Relaxed structures from a DFT study of Mn at the coincidence interface of Ru(0001) with two sheets of graphene

They can include metastable forms and reference structures, such as a clean host or a free molecule. Learned potentials proposed many of the starting structures, and made any amorphous part.

A periodic cell (C64MnRu90, net moment 1.2 μB), relaxed in r2SCAN+rVV10 with the first 45 atoms held:
155
Lattice="9.4387 2.3355 0 -6.7419 7.0064 0 -5.3935 1.557 21.6788" pbc="T T T"
C 0.652 2.34 15.32
C -6.762 7.011 15.32
C -4.403 7.597 15.32
C -5.752 7.985 15.275
C -1.706 1.754 15.358
C -3.054 2.145 15.386
C -0.696 2.728 15.373
C 3.01 2.925 15.358
C 1.661 3.314 15.373
C -3.391 3.509 15.397
C 5.372 3.507 15.397
C -4.739 3.899 15.386
C 4.023 3.898 15.386
C -5.076 5.262 15.358
C 3.686 5.261 15.397
C -6.424 5.65 15.373
C -4.065 6.236 15.373
C -8.11 7.398 15.373
C -3.393 8.57 15.373
C -1.033 4.089 15.487
C -2.381 4.481 15.474
C 1.326 4.673 15.488
C 2.339 5.649 15.474
C -2.72 5.847 15.488
C 2.005 7.013 15.487
C -2.046 8.182 15.487
C 0.319 8.764 15.488
C -1.033 9.153 15.474
C -0.021 5.062 15.56
C -0.358 6.428 15.624
C -1.71 6.819 15.56
C 0.657 7.403 15.56
Ru -3.054 1.765 18.671
Ru -7.096 4.091 18.667
Ru -4.411 4.089 18.671
Ru -1.71 4.089 18.667
Ru 1.001 4.087 18.668
Ru 3.694 4.088 18.671
Ru -8.449 6.44 18.668
Ru -5.756 6.429 18.675
Ru -3.065 6.421 18.668
Ru -0.358 6.428 18.653
Ru -7.097 8.766 18.675
Ru -4.402 8.759 18.675
Ru -1.707 8.768 18.667
Ru -0.358 0.201 1.166
Ru -1.708 2.537 1.169
Ru 0.991 2.538 1.166
Ru 3.688 2.538 1.166
Ru 6.383 2.54 1.168
Ru -3.055 4.872 1.167
Ru -0.361 4.872 1.173
Ru 2.339 4.873 1.163
Ru 5.035 4.872 1.162
Ru -4.404 7.208 1.166
Ru -1.705 7.209 1.166
Ru 0.991 7.207 1.168
Ru 3.69 7.206 1.172
Ru 0.991 0.98 3.304
Ru -3.055 3.315 3.313
Ru -0.357 3.315 3.299
Ru 2.34 3.317 3.295
Ru 5.036 3.315 3.298
Ru 7.732 3.314 3.296
Ru 3.688 5.649 3.299
Ru -4.402 5.652 3.297
Ru -1.706 5.651 3.298
Ru 0.992 5.65 3.298
Ru -3.055 7.988 3.298
Ru -0.358 7.988 3.298
Ru 2.341 7.987 3.299
Ru -1.718 2.539 5.427
Ru 0.993 2.536 5.43
Ru 3.686 2.542 5.436
Ru 6.384 2.539 5.435
Ru -3.055 4.862 5.427
Ru -0.356 4.871 5.431
Ru 2.343 4.869 5.432
Ru 5.043 4.877 5.428
Ru -7.103 7.21 5.43
Ru -4.399 7.206 5.43
Ru -1.709 7.21 5.428
Ru 0.993 7.209 5.427
Ru 3.69 7.205 5.434
Ru -5.748 7.98 7.543
Ru -1.711 0.979 7.565
Mn -3.043 3.314 7.599
Ru -0.367 3.315 7.554
Ru 2.332 3.313 7.565
Ru 5.038 3.304 7.564
Ru -4.404 5.646 7.561
Ru -1.704 5.645 7.568
Ru 1.003 5.647 7.571
Ru 3.686 5.662 7.564
Ru -3.048 7.996 7.558
Ru -0.36 7.98 7.572
Ru 2.342 7.987 7.555
Ru 0.961 2.532 9.603
Ru -1.726 2.556 9.639
Ru -5.751 4.858 9.646
Ru -3.065 4.865 9.6
Ru -0.359 4.882 9.576
Ru 2.34 4.852 9.621
Ru 5.049 4.88 9.567
Ru -7.086 7.181 9.606
Ru -4.386 7.227 9.602
Ru -1.69 7.203 9.586
Ru 0.988 7.192 9.584
Ru -0.338 9.547 9.617
Ru 3.701 2.538 9.658
C -4.406 2.518 11.811
C -5.42 6.601 11.837
C -7.104 8.359 11.84
C -4.74 8.939 11.831
C -1.711 1.745 11.878
C 0.655 2.351 11.862
C 3.016 2.907 11.86
C -3.382 3.5 11.921
C 5.374 3.474 11.893
C -5.082 5.236 11.879
C 3.668 5.248 11.908
C -6.792 6.983 11.863
C -4.383 7.559 11.855
C -2.025 3.114 11.986
C -6.115 4.281 11.978
C 2.651 4.29 11.957
C -3.705 4.859 11.98
C -9.468 7.743 11.953
C -2.381 9.496 11.955
C 0.32 3.702 12.202
C -7.795 6.017 12.201
C -3.046 7.173 12.194
C -2.042 8.141 12.249
C -1.021 4.084 12.27
C 1.323 4.67 12.284
C -2.71 5.82 12.289
C 1.982 7 12.266
C 0.304 8.736 12.278
C -1.37 5.433 12.477
C 0.99 6.024 12.478
C -0.702 7.771 12.468
C -0.361 6.409 12.589
Ru -4.403 2.536 20.717
Ru -1.707 2.539 20.714
Ru -5.755 4.87 20.712
Ru -3.055 4.87 20.711
Ru -0.357 4.873 20.705
Ru 2.339 4.872 20.71
Ru -9.798 7.207 20.71
Ru -7.102 7.206 20.712
Ru -4.403 7.204 20.715
Ru -1.705 7.206 20.706
Ru 0.989 7.206 20.711
Ru -5.75 9.545 20.714
Ru -3.051 9.54 20.714

A periodic cell (C64MnRu90, net moment 1.2 μB), relaxed in r2SCAN+rVV10 with the first 45 atoms held:
155
Lattice="9.4387 2.3355 0 -6.7419 7.0064 0 -5.3935 1.557 21.6788" pbc="T T T"
C 0.652 2.34 15.32
C -6.762 7.011 15.32
C -4.403 7.597 15.32
C -5.752 7.985 15.275
C -1.706 1.754 15.358
C -3.054 2.145 15.386
C -0.696 2.728 15.373
C 3.01 2.925 15.358
C 1.661 3.314 15.373
C -3.391 3.509 15.397
C 5.372 3.507 15.397
C -4.739 3.899 15.386
C 4.023 3.898 15.386
C -5.076 5.262 15.358
C 3.686 5.261 15.397
C -6.424 5.65 15.373
C -4.065 6.236 15.373
C -8.11 7.398 15.373
C -3.393 8.57 15.373
C -1.033 4.089 15.487
C -2.381 4.481 15.474
C 1.326 4.673 15.488
C 2.339 5.649 15.474
C -2.72 5.847 15.488
C 2.005 7.013 15.487
C -2.046 8.182 15.487
C 0.319 8.764 15.488
C -1.033 9.153 15.474
C -0.021 5.062 15.56
C -0.358 6.428 15.624
C -1.71 6.819 15.56
C 0.657 7.403 15.56
Ru -3.054 1.765 18.671
Ru -7.096 4.091 18.667
Ru -4.411 4.089 18.671
Ru -1.71 4.089 18.667
Ru 1.001 4.087 18.668
Ru 3.694 4.088 18.671
Ru -8.449 6.44 18.668
Ru -5.756 6.429 18.675
Ru -3.065 6.421 18.668
Ru -0.358 6.428 18.653
Ru -7.097 8.766 18.675
Ru -4.402 8.759 18.675
Ru -1.707 8.768 18.667
Ru -0.358 0.201 1.169
Ru -1.708 2.537 1.169
Ru 0.988 2.536 1.172
Ru 3.687 2.538 1.166
Ru 6.383 2.537 1.167
Ru -3.056 4.871 1.164
Ru -0.359 4.873 1.167
Ru 2.339 4.873 1.165
Ru 5.037 4.872 1.165
Ru -4.402 7.209 1.166
Ru -1.705 7.208 1.166
Ru 0.991 7.209 1.171
Ru 3.688 7.206 1.167
Ru 0.992 0.98 3.303
Ru -3.056 3.317 3.3
Ru -0.358 3.316 3.298
Ru 2.339 3.317 3.297
Ru 5.035 3.316 3.299
Ru 7.731 3.314 3.311
Ru -4.402 5.65 3.296
Ru -1.706 5.65 3.298
Ru 3.689 5.65 3.3
Ru 0.991 5.651 3.299
Ru -3.055 7.988 3.297
Ru -0.359 7.985 3.298
Ru 2.341 7.985 3.298
Ru -1.71 2.525 5.428
Ru 0.993 2.539 5.431
Ru 3.688 2.539 5.434
Ru 6.391 2.544 5.426
Ru -3.055 4.871 5.434
Ru -0.359 4.87 5.43
Ru 2.342 4.87 5.431
Ru 5.035 4.872 5.435
Ru -7.111 7.212 5.422
Ru -4.403 7.2 5.431
Ru -1.711 7.209 5.43
Ru 0.993 7.208 5.431
Ru 3.691 7.206 5.435
Ru -5.754 7.987 7.541
Mn -1.706 0.974 7.605
Ru -3.046 3.311 7.564
Ru -0.362 3.306 7.554
Ru 2.346 3.311 7.563
Ru 5.039 3.312 7.563
Ru -4.401 5.646 7.566
Ru 0.988 5.638 7.571
Ru -1.706 5.653 7.572
Ru 3.677 5.664 7.566
Ru -3.056 7.991 7.557
Ru -0.352 7.986 7.569
Ru 2.336 7.979 7.556
Ru 0.966 2.535 9.595
Ru 2.337 4.849 9.621
Ru -3.064 4.883 9.62
Ru -0.367 4.876 9.583
Ru 5.037 4.873 9.575
Ru -7.097 7.186 9.593
Ru -4.388 7.227 9.605
Ru -1.692 7.212 9.583
Ru 0.983 7.188 9.579
Ru -0.329 9.552 9.608
Ru -1.713 2.538 9.65
Ru 3.706 2.538 9.653
Ru -5.761 4.855 9.662
C -4.385 2.537 11.803
C -5.4 6.624 11.841
C -7.085 8.379 11.848
C -4.719 8.959 11.832
C -1.692 1.764 11.885
C 0.675 2.371 11.853
C 3.037 2.926 11.865
C -3.361 3.522 11.898
C 5.394 3.494 11.92
C 2.67 4.31 11.945
C -5.063 5.259 11.864
C 3.688 5.269 11.887
C -6.772 7.006 11.874
C -4.363 7.58 11.864
C -2.004 3.136 11.973
C -6.097 4.303 11.956
C -3.682 4.883 11.952
C -9.45 7.766 11.987
C -2.361 9.518 11.979
C 0.34 3.723 12.193
C -7.774 6.04 12.207
C -3.026 7.195 12.203
C -1 4.106 12.258
C 1.343 4.692 12.272
C -2.688 5.842 12.281
C 2.001 7.022 12.258
C -2.023 8.164 12.269
C 0.324 8.759 12.295
C -1.349 5.454 12.472
C 1.01 6.045 12.47
C -0.682 7.792 12.481
C -0.34 6.43 12.589
Ru -4.404 2.536 20.716
Ru -1.707 2.539 20.713
Ru -5.754 4.868 20.712
Ru -3.056 4.869 20.712
Ru -0.358 4.874 20.706
Ru 2.34 4.872 20.715
Ru -9.798 7.207 20.711
Ru -7.103 7.207 20.714
Ru -4.402 7.205 20.715
Ru -1.704 7.205 20.708
Ru 0.988 7.206 20.706
Ru -5.75 9.544 20.712
Ru -3.053 9.541 20.712

A periodic cell (C64MnRu90, net moment 2.7 μB), relaxed in r2SCAN+rVV10 with the first 45 atoms held:
155
Lattice="9.4387 2.3355 0 -6.7419 7.0064 0 -5.3935 1.557 21.6788" pbc="T T T"
C 0.652 2.34 15.32
C -6.762 7.011 15.32
C -4.403 7.597 15.32
C -5.752 7.985 15.275
C -1.706 1.754 15.358
C -3.054 2.145 15.386
C -0.696 2.728 15.373
C 3.01 2.925 15.358
C 1.661 3.314 15.373
C -3.391 3.509 15.397
C 5.372 3.507 15.397
C -4.739 3.899 15.386
C 4.023 3.898 15.386
C -5.076 5.262 15.358
C 3.686 5.261 15.397
C -6.424 5.65 15.373
C -4.065 6.236 15.373
C -8.11 7.398 15.373
C -3.393 8.57 15.373
C -1.033 4.089 15.487
C -2.381 4.481 15.474
C 1.326 4.673 15.488
C 2.339 5.649 15.474
C -2.72 5.847 15.488
C 2.005 7.013 15.487
C -2.046 8.182 15.487
C 0.319 8.764 15.488
C -1.033 9.153 15.474
C -0.021 5.062 15.56
C -0.358 6.428 15.624
C -1.71 6.819 15.56
C 0.657 7.403 15.56
Ru -3.054 1.765 18.671
Ru -7.096 4.091 18.667
Ru -4.411 4.089 18.671
Ru -1.71 4.089 18.667
Ru 1.001 4.087 18.668
Ru 3.694 4.088 18.671
Ru -8.449 6.44 18.668
Ru -5.756 6.429 18.675
Ru -3.065 6.421 18.668
Ru -0.358 6.428 18.653
Ru -7.097 8.766 18.675
Ru -4.402 8.759 18.675
Ru -1.707 8.768 18.667
Ru -0.353 0.202 1.165
Ru -1.704 2.539 1.16
Ru 0.995 2.539 1.168
Ru 3.692 2.538 1.166
Ru 6.386 2.538 1.164
Ru -3.051 4.872 1.177
Ru -0.356 4.872 1.164
Ru 2.345 4.873 1.163
Ru 5.039 4.874 1.157
Ru -4.397 7.208 1.163
Ru -1.702 7.208 1.163
Ru 0.996 7.206 1.165
Ru 3.693 7.205 1.164
Ru 0.998 0.983 3.298
Ru -3.048 3.316 3.298
Ru -0.352 3.316 3.303
Ru 2.347 3.317 3.297
Ru 5.041 3.316 3.295
Ru 7.739 3.315 3.293
Ru -4.394 5.652 3.294
Ru -1.699 5.651 3.298
Ru 1.002 5.651 3.296
Ru 3.696 5.65 3.308
Ru -3.047 7.987 3.306
Ru -0.35 7.988 3.293
Ru 2.346 7.985 3.293
Ru -1.694 2.536 5.416
Ru 0.999 2.541 5.435
Ru 3.696 2.538 5.44
Ru 6.393 2.539 5.432
Ru -3.047 4.871 5.44
Ru -0.343 4.869 5.423
Ru 2.355 4.872 5.439
Ru 5.041 4.869 5.427
Ru -7.091 7.207 5.427
Ru -4.39 7.208 5.42
Ru -1.698 7.215 5.424
Ru 1.002 7.207 5.429
Ru 3.698 7.201 5.427
Ru -1.699 0.975 7.549
Ru -3.038 3.328 7.549
Ru -4.378 5.645 7.542
Ru -5.738 7.99 7.536
Ru 2.359 7.98 7.548
Ru -0.361 3.317 7.557
Ru 2.344 3.312 7.564
Ru 5.047 3.301 7.56
Ru -1.705 5.643 7.551
Ru 1.009 5.65 7.566
Ru 3.706 5.666 7.576
Ru -3.042 7.983 7.566
Ru -0.335 7.981 7.566
Ru -1.71 2.508 9.612
Ru 0.971 2.534 9.627
Ru 3.734 2.529 9.644
Ru 2.345 4.849 9.614
Ru -0.346 4.879 9.583
Ru 5.047 4.877 9.598
Ru -7.076 7.194 9.568
Ru -4.389 7.243 9.606
Ru -1.675 7.205 9.582
Ru 1.025 7.18 9.598
Ru -0.34 9.544 9.611
Ru -5.736 4.858 9.674
Mn -3.035 4.88 9.701
C -0.506 1.476 11.834
C 1.855 2.041 11.831
C 2.871 3.015 11.831
C -5.551 6.706 11.838
C -6.925 7.099 11.789
C -1.852 1.877 11.896
C 0.51 2.462 11.9
C -4.535 2.637 11.857
C 5.229 3.594 11.864
C -6.249 4.389 11.906
C 2.504 4.398 11.888
C -5.208 5.341 11.94
C 3.532 5.356 11.861
C -4.523 7.664 11.877
C -9.607 7.867 11.91
C -2.526 9.604 11.899
C -7.94 6.126 12.058
C 1.826 7.107 12.108
C -2.181 3.224 12.19
C -3.529 3.606 12.165
C 0.173 3.813 12.232
C 1.175 4.781 12.243
C -3.864 4.955 12.231
C -3.192 7.28 12.226
C -2.189 8.25 12.219
C 0.156 8.848 12.154
C -1.172 4.188 12.399
C -2.864 5.928 12.419
C 0.84 6.136 12.387
C -0.847 7.881 12.392
C -0.504 6.523 12.548
C -1.515 5.544 12.558
Ru -4.402 2.537 20.716
Ru -1.705 2.539 20.715
Ru -5.752 4.87 20.714
Ru -3.053 4.87 20.71
Ru -0.356 4.873 20.706
Ru 2.342 4.871 20.712
Ru -9.794 7.207 20.708
Ru -7.103 7.206 20.709
Ru -4.399 7.205 20.713
Ru -1.703 7.206 20.708
Ru 0.99 7.209 20.704
Ru -5.748 9.545 20.713
Ru -3.05 9.541 20.713

A periodic cell (C64MnRu90, net moment 2.6 μB), relaxed in r2SCAN+rVV10 with the first 45 atoms held:
155
Lattice="9.4387 2.3355 0 -6.7419 7.0064 0 -5.3935 1.557 21.6788" pbc="T T T"
C 0.652 2.34 15.32
C -6.762 7.011 15.32
C -4.403 7.597 15.32
C -5.752 7.985 15.275
C -1.706 1.754 15.358
C -3.054 2.145 15.386
C -0.696 2.728 15.373
C 3.01 2.925 15.358
C 1.661 3.314 15.373
C -3.391 3.509 15.397
C 5.372 3.507 15.397
C -4.739 3.899 15.386
C 4.023 3.898 15.386
C -5.076 5.262 15.358
C 3.686 5.261 15.397
C -6.424 5.65 15.373
C -4.065 6.236 15.373
C -8.11 7.398 15.373
C -3.393 8.57 15.373
C -1.033 4.089 15.487
C -2.381 4.481 15.474
C 1.326 4.673 15.488
C 2.339 5.649 15.474
C -2.72 5.847 15.488
C 2.005 7.013 15.487
C -2.046 8.182 15.487
C 0.319 8.764 15.488
C -1.033 9.153 15.474
C -0.021 5.062 15.56
C -0.358 6.428 15.624
C -1.71 6.819 15.56
C 0.657 7.403 15.56
Ru -3.054 1.765 18.671
Ru -7.096 4.091 18.667
Ru -4.411 4.089 18.671
Ru -1.71 4.089 18.667
Ru 1.001 4.087 18.668
Ru 3.694 4.088 18.671
Ru -8.449 6.44 18.668
Ru -5.756 6.429 18.675
Ru -3.065 6.421 18.668
Ru -0.358 6.428 18.653
Ru -7.097 8.766 18.675
Ru -4.402 8.759 18.675
Ru -1.707 8.768 18.667
Ru -0.356 0.202 1.163
Ru -1.707 2.537 1.177
Ru 0.991 2.536 1.165
Ru 3.689 2.538 1.168
Ru 6.384 2.539 1.161
Ru -3.053 4.871 1.161
Ru -0.359 4.872 1.164
Ru 2.341 4.872 1.163
Ru 5.038 4.872 1.156
Ru -4.402 7.209 1.167
Ru -1.705 7.208 1.167
Ru 0.992 7.206 1.166
Ru 3.69 7.207 1.167
Ru 0.993 0.981 3.309
Ru -3.054 3.315 3.299
Ru -0.356 3.316 3.298
Ru 2.343 3.317 3.295
Ru 5.039 3.317 3.307
Ru 7.734 3.315 3.296
Ru 3.689 5.65 3.297
Ru -4.4 5.652 3.293
Ru -1.705 5.65 3.305
Ru 0.995 5.652 3.296
Ru -3.052 7.989 3.3
Ru -0.357 7.985 3.295
Ru 2.344 7.984 3.296
Ru -1.707 2.537 5.438
Ru 0.997 2.536 5.424
Ru 3.691 2.542 5.441
Ru 6.383 2.538 5.426
Ru -3.051 4.876 5.423
Ru -0.357 4.878 5.42
Ru 2.345 4.871 5.434
Ru 5.036 4.868 5.426
Ru -7.094 7.207 5.419
Ru -4.401 7.207 5.433
Ru -1.704 7.207 5.435
Ru 0.995 7.21 5.43
Ru 3.694 7.204 5.439
Ru -1.704 0.989 7.543
Ru -3.034 3.311 7.546
Ru -0.37 3.307 7.536
Ru -5.755 7.988 7.548
Ru 2.337 3.311 7.56
Ru 5.046 3.307 7.572
Ru -1.706 5.642 7.583
Ru 0.999 5.647 7.565
Ru -4.399 5.652 7.557
Ru 3.69 5.66 7.563
Ru -3.049 7.991 7.559
Ru -0.353 7.985 7.573
Ru 2.343 7.977 7.553
Ru 0.966 2.532 9.618
Ru 2.344 4.842 9.612
Ru -3.057 4.882 9.625
Ru -0.36 4.876 9.584
Ru 5.045 4.871 9.586
Ru -7.092 7.177 9.593
Ru -4.396 7.225 9.598
Ru -1.685 7.207 9.588
Ru 0.989 7.185 9.585
Ru -0.336 9.549 9.63
Mn -1.699 2.532 9.696
Ru 3.71 2.538 9.656
Ru -5.744 4.862 9.66
C -4.449 2.552 11.82
C 2.963 2.939 11.83
C -5.127 5.268 11.846
C -5.47 6.635 11.81
C -6.845 7.02 11.845
C -4.435 7.591 11.844
C -4.798 8.973 11.817
C 0.597 2.383 11.907
C 5.325 3.509 11.902
C -6.165 4.314 11.924
C 2.596 4.324 11.916
C 3.62 5.28 11.865
C -7.163 8.398 11.925
C -2.432 9.528 11.926
C -3.425 3.53 11.998
C -3.749 4.89 11.994
C -9.516 7.787 12.011
C -1.758 1.779 12.056
C -2.085 3.138 12.177
C 0.267 3.734 12.237
C -7.847 6.048 12.161
C 1.927 7.03 12.205
C -3.1 7.208 12.196
C -2.097 8.174 12.239
C 1.27 4.705 12.267
C -2.761 5.855 12.308
C 0.251 8.766 12.256
C -1.077 4.111 12.363
C 0.938 6.058 12.445
C -0.756 7.801 12.444
C -1.422 5.469 12.509
C -0.411 6.443 12.576
Ru -4.403 2.536 20.718
Ru -1.707 2.539 20.713
Ru -5.755 4.868 20.711
Ru -3.054 4.87 20.71
Ru -0.358 4.873 20.708
Ru 2.34 4.874 20.71
Ru -9.798 7.208 20.71
Ru -7.102 7.207 20.715
Ru -4.401 7.205 20.713
Ru -1.705 7.206 20.707
Ru 0.991 7.205 20.704
Ru -5.75 9.544 20.712
Ru -3.051 9.54 20.714

A slab (C64MnRu90, net moment 3 μB), relaxed in r2SCAN+rVV10 with the first 45 atoms held:
155
Lattice="9.4387 2.3355 0 -6.7419 7.0064 0 0 0 32.23" pbc="T T F"
C 0.99 0.979 9.718
C 2.339 0.591 9.763
C 3.349 1.564 9.815
C 0.652 2.34 9.763
C 9.419 2.34 9.763
C -0.696 2.728 9.815
C 8.071 2.727 9.815
C 3.01 2.925 9.8
C 1.661 3.314 9.815
C 5.372 3.507 9.839
C 4.023 3.898 9.829
C 7.733 4.089 9.8
C 6.385 4.48 9.829
C 3.686 5.261 9.839
C 6.048 5.844 9.839
C -4.065 6.236 9.815
C 4.7 6.234 9.829
C 4.363 7.597 9.8
C 3.015 7.985 9.815
C 4.696 1.176 9.93
C 7.061 1.758 9.931
C 5.709 2.147 9.916
C -1.033 4.089 9.93
C -2.381 4.481 9.916
C 1.326 4.673 9.931
C 2.339 5.649 9.916
C -2.72 5.847 9.931
C 2.005 7.013 9.93
C -0.021 5.062 10.002
C -1.71 6.819 10.002
C 0.657 7.403 10.002
C -0.358 6.428 10.066
Ru -0.355 1.76 13.117
Ru 2.34 1.753 13.117
Ru 5.035 1.762 13.11
Ru -1.71 4.089 13.11
Ru 1.001 4.087 13.111
Ru 3.694 4.088 13.114
Ru 6.385 4.1 13.114
Ru -5.756 6.429 13.117
Ru -3.065 6.421 13.111
Ru -0.358 6.428 13.096
Ru 2.343 6.426 13.11
Ru 5.028 6.424 13.114
Ru 0.99 8.775 13.111
C 0.053 0.033 6.477
C 2.413 0.617 6.48
C 4.773 1.201 6.51
C -0.284 1.396 6.477
C -1.632 1.785 6.488
C 7.132 1.785 6.508
C 2.076 1.98 6.478
C 0.728 2.369 6.479
C 4.435 2.564 6.498
C 3.087 2.953 6.489
C -1.969 3.147 6.498
C 6.795 3.147 6.497
C -3.318 3.537 6.499
C 5.447 3.537 6.498
C 0.391 3.731 6.5
C -0.958 4.12 6.51
C 2.75 4.315 6.497
C 1.402 4.704 6.508
C -3.655 4.899 6.499
C 5.11 4.899 6.496
C -5.003 5.288 6.488
C 3.761 5.288 6.498
C -1.295 5.483 6.523
C -2.643 5.872 6.51
C 1.065 6.067 6.521
C -0.284 6.456 6.529
C -5.34 6.651 6.477
C 3.424 6.651 6.496
C 2.076 7.04 6.507
C -2.981 7.235 6.501
C -0.621 7.819 6.521
C 1.739 8.402 6.497
Ru -1.707 2.538 15.159
Ru 0.993 2.535 15.157
Ru 3.691 2.535 15.16
Ru 6.383 2.536 15.158
Ru 9.081 2.534 15.152
Ru -3.056 4.869 15.158
Ru -0.357 4.872 15.15
Ru 2.34 4.869 15.157
Ru 5.036 4.869 15.164
Ru -4.404 7.202 15.152
Ru -1.704 7.205 15.151
Ru 0.99 7.205 15.152
Ru 3.686 7.206 15.155
Ru -0.357 1.756 17.286
Ru 2.338 1.755 17.286
Ru 5.036 1.753 17.286
Ru -1.706 4.093 17.288
Ru 0.989 4.092 17.287
Ru 3.685 4.091 17.289
Ru 6.385 4.092 17.289
Ru -5.752 6.427 17.303
Ru -3.055 6.426 17.284
Ru -0.358 6.427 17.284
Ru 2.336 6.429 17.285
Ru 5.035 6.429 17.288
Ru 0.99 8.76 17.285
Ru -1.707 2.536 19.42
Ru 0.99 2.533 19.431
Ru 3.688 2.535 19.42
Ru 6.382 2.534 19.42
Ru 9.081 2.533 19.421
Ru -3.056 4.869 19.432
Ru -0.359 4.869 19.422
Ru 2.337 4.867 19.42
Ru 5.036 4.868 19.421
Ru -4.405 7.204 19.421
Ru -1.705 7.204 19.42
Ru 0.99 7.205 19.432
Ru 3.687 7.205 19.422
Ru -0.358 1.756 21.553
Ru 2.337 1.756 21.554
Ru 5.035 1.755 21.558
Ru -1.711 4.093 21.562
Ru 0.99 4.087 21.562
Ru 3.686 4.092 21.558
Ru 6.385 4.092 21.558
Ru -5.752 6.427 21.571
Ru -3.055 6.427 21.553
Ru -0.355 6.43 21.562
Ru 2.338 6.427 21.553
Ru 5.036 6.428 21.554
Ru 0.991 8.761 21.554
Ru -1.708 2.539 23.688
Ru 0.989 2.53 23.694
Ru 3.693 2.532 23.684
Ru 6.384 2.541 23.684
Ru 9.095 2.527 23.674
Ru -3.058 4.874 23.694
Ru -0.358 4.87 23.685
Ru 2.337 4.866 23.688
Ru 5.03 4.867 23.684
Ru -4.415 7.198 23.674
Ru -1.701 7.205 23.688
Ru 0.996 7.207 23.694
Ru 3.687 7.221 23.675
Ru -0.377 1.779 25.732
Ru 2.355 1.784 25.73
Ru 5.054 1.753 25.728
Ru -1.704 4.082 25.737
Ru 0.998 4.1 25.737
Ru 3.674 4.079 25.728
Ru 6.377 4.111 25.728
Ru -3.026 6.434 25.733
Ru -0.367 6.431 25.737
Ru 2.328 6.4 25.732
Ru 5.05 6.402 25.73
Ru 0.96 8.765 25.73
Mn -5.751 6.428 25.945

A slab (C64MnRu90, net moment 1.6 μB), relaxed in r2SCAN+rVV10 with the first 45 atoms held:
155
Lattice="9.4387 2.3355 0 -6.7419 7.0064 0 0 0 32.23" pbc="T T F"
C 0.99 0.979 9.718
C 2.339 0.591 9.763
C 3.349 1.564 9.815
C 0.652 2.34 9.763
C 9.419 2.34 9.763
C -0.696 2.728 9.815
C 8.071 2.727 9.815
C 3.01 2.925 9.8
C 1.661 3.314 9.815
C 5.372 3.507 9.839
C 4.023 3.898 9.829
C 7.733 4.089 9.8
C 6.385 4.48 9.829
C 3.686 5.261 9.839
C 6.048 5.844 9.839
C -4.065 6.236 9.815
C 4.7 6.234 9.829
C 4.363 7.597 9.8
C 3.015 7.985 9.815
C 4.696 1.176 9.93
C 7.061 1.758 9.931
C 5.709 2.147 9.916
C -1.033 4.089 9.93
C -2.381 4.481 9.916
C 1.326 4.673 9.931
C 2.339 5.649 9.916
C -2.72 5.847 9.931
C 2.005 7.013 9.93
C -0.021 5.062 10.002
C -1.71 6.819 10.002
C 0.657 7.403 10.002
C -0.358 6.428 10.066
Ru -0.355 1.76 13.117
Ru 2.34 1.753 13.117
Ru 5.035 1.762 13.11
Ru -1.71 4.089 13.11
Ru 1.001 4.087 13.111
Ru 3.694 4.088 13.114
Ru 6.385 4.1 13.114
Ru -5.756 6.429 13.117
Ru -3.065 6.421 13.111
Ru -0.358 6.428 13.096
Ru 2.343 6.426 13.11
Ru 5.028 6.424 13.114
Ru 0.99 8.775 13.111
C -0.418 1.283 6.476
C 1.942 1.867 6.475
C 0.593 2.256 6.476
C 4.301 2.451 6.497
C 2.953 2.84 6.487
C -2.103 3.035 6.494
C 6.661 3.035 6.498
C 5.313 3.424 6.498
C 0.256 3.619 6.496
C -1.092 4.008 6.504
C 7.672 4.008 6.487
C 2.616 4.202 6.496
C 1.268 4.591 6.506
C -3.789 4.786 6.494
C 4.976 4.786 6.494
C 3.627 5.176 6.497
C -1.429 5.37 6.518
C -2.778 5.759 6.505
C 5.987 5.759 6.495
C 0.931 5.954 6.521
C -0.418 6.343 6.527
C -5.474 6.538 6.476
C 3.29 6.538 6.497
C 1.942 6.927 6.509
C -3.115 7.122 6.497
C -4.463 7.511 6.476
C 4.301 7.511 6.487
C -0.755 7.706 6.521
C -2.103 8.095 6.507
C 1.605 8.29 6.501
C 0.256 8.679 6.51
C 2.616 9.263 6.479
Ru -0.357 4.872 15.149
Ru 0.989 7.205 15.149
Ru -1.706 2.537 15.159
Ru 0.993 2.536 15.154
Ru 3.69 2.534 15.157
Ru 6.384 2.536 15.157
Ru 9.079 2.535 15.156
Ru -3.056 4.869 15.159
Ru 2.341 4.87 15.161
Ru 5.036 4.871 15.161
Ru -4.401 7.205 15.158
Ru -1.704 7.203 15.153
Ru 3.686 7.203 15.157
Ru -0.357 1.756 17.287
Ru 2.339 1.758 17.294
Ru 5.036 1.754 17.286
Ru -1.706 4.093 17.286
Ru 0.989 4.092 17.288
Ru 3.686 4.091 17.291
Ru 6.384 4.092 17.289
Ru -5.752 6.427 17.288
Ru -3.054 6.427 17.288
Ru -0.357 6.426 17.29
Ru 2.337 6.427 17.288
Ru 5.034 6.427 17.296
Ru 0.989 8.761 17.286
Ru -1.706 2.534 19.42
Ru 0.989 2.533 19.42
Ru 3.688 2.532 19.421
Ru 6.384 2.534 19.421
Ru 9.08 2.533 19.42
Ru -3.055 4.869 19.423
Ru -0.36 4.869 19.421
Ru 2.338 4.869 19.436
Ru 5.036 4.869 19.422
Ru -4.403 7.205 19.422
Ru -1.706 7.204 19.423
Ru 0.989 7.205 19.421
Ru 3.687 7.205 19.421
Ru 0.994 4.095 21.549
Ru 3.682 4.094 21.549
Ru 2.339 6.422 21.548
Ru -0.36 1.757 21.559
Ru 2.338 1.758 21.561
Ru 5.035 1.758 21.557
Ru -1.705 4.091 21.557
Ru 6.384 4.09 21.559
Ru -5.754 6.426 21.557
Ru -3.055 6.427 21.558
Ru -0.356 6.427 21.561
Ru 5.034 6.426 21.561
Ru 0.992 8.764 21.559
Ru -1.711 2.535 23.692
Ru 0.993 2.534 23.69
Ru 3.683 2.535 23.689
Ru 6.387 2.53 23.692
Ru 9.085 2.54 23.692
Ru -3.043 4.87 23.688
Ru -0.355 4.875 23.689
Mn 2.34 4.871 23.707
Ru 5.036 4.872 23.69
Ru -4.408 7.197 23.688
Ru -1.71 7.215 23.689
Ru 0.99 7.204 23.69
Ru 3.69 7.202 23.689
Ru 2.339 1.745 25.723
Ru -0.358 1.768 25.736
Ru 5.03 1.763 25.737
Ru -1.698 4.095 25.736
Ru 1 4.097 25.727
Ru 3.679 4.098 25.727
Ru 6.375 4.087 25.736
Ru -5.754 6.421 25.737
Ru -3.055 6.428 25.736
Ru -0.368 6.434 25.723
Ru 2.34 6.418 25.728
Ru 5.046 6.434 25.723
Ru 1.001 8.759 25.736
